Computed values

Q: What does DFT-PBEsol give for Cd₇S₅Se₂ in C2/m?
A: The V/N is 20.4 Å³/atom.